Calculated properties

crystal	space group	case	method	result
CuAl5	P-3m1	Au_Cu, 1 in 4	DFT (PBEsol)	density of states within about 0.4 eV of the Fermi energy 0.403 states/eV per atom
Zr2AlSi2	Immm	(100)-oriented surface, 7.7 Å film	DFT-LDA	density of states within about 0.2 eV of the Fermi energy 0.569 states/eV per atom
ZnAlSiN3	P1	Pb_Al, 1 in 6	hybrid DFT (HSE06)	theoretical largest energy gap near the Fermi level 1.811 eV; theoretical electronic gap between occupied and empty levels 0.942 eV; total spin moment per cell 1 Bohr magnetons; maximum local spin moment 0.179 Bohr magnetons
SrI2	Pbca	(010)-oriented surface, 22.7 Å film	r²SCAN+D3(BJ)-ATM	IP 6.80 eV
Cu2GeSe3	Cmc21	(110)-oriented surface, 11.7 Å film	DFT (PBEsol)	surface energy γ 0.34 J m⁻²
ordered Ba0.5Ca0.5GaSi	P63/mmc	Vac_Ga^{0}, 36-atom cell, from the pure elements	r²SCAN+SOC	energy of formation 1.50 eV
Ti4Mo3	-	(10-11) film, about 11 Å thick ({433} on the underlying cubic axes), with Nb for the outermost Ti	hybrid DFT (HSE06)	work function φ 3.28 eV
ordered Sr0.25Ca0.75Ag2Al2	I4mm	-	BEEF-vdW	density of states within about 0.4 eV of the Fermi energy 0.504 states/eV per atom
Au5Ag4	I4/mmm	(100) surface, 13.0 Å film	DFT (PBEsol)	surface energy γ 1.27 J m⁻²
MoAs2	C2/m	-	DFT-LDA	density of states within about 0.4 eV of the Fermi energy 0.413 states/eV per atom
Zr4PdAu	P4/mmm	neutral Au-on-Zr antisite (14-fold site), 24-atom cell, from the pure elements	DFT (r2SCAN)	energy of formation 0.49 eV
Zr2Rh2In	P4/mbm	-	DFT (PBEsol)	volume per atom 18.3 Å³/atom
HfPdZn4	P4/mmm	Pd_Zn^{0} (13-fold site), 24-atom cell	BEEF-vdW	density of states within about 0.4 eV of the Fermi energy 0.478 states/eV per atom
TiPd	P4/mmm	Cu_Pd, 1 in 16	hybrid DFT (HSE06)	density of states within about 0.4 eV of the Fermi energy 0.896 states/eV per atom
ZrTaW14	Cmmm	Vac_W^{0} (site 3 of 6), 32-atom cell	DFT (PBEsol)	density of states within about 0.4 eV of the Fermi energy 0.526 states/eV per atom
Cu2FeAlO4	P-3m1	(10-10)-oriented surface, 7.3 Å film	DFT (r2SCAN)	magnetic moment 0.62 μB per atom